1. CdMgSi2P4 in I-4, cadmium vacancy: r2SCAN with HSE06 band edges (-/2-) level relative to the valence band maximum 0.96 eV, (-/2-) level's depth below the conduction band minimum 1.15 eV
2. diantimony trisulfide (Sb2S3) in C2/m, chlorine at the sulfur position, crystallographic site 4i, (x, y, z) = (0.43, 0, 0.15): r2SCAN+rVV10 with HSE06 band edges (+/-) level relative to the valence band maximum 1.43 eV, (+/-) level's depth below the conduction band minimum 0.34 eV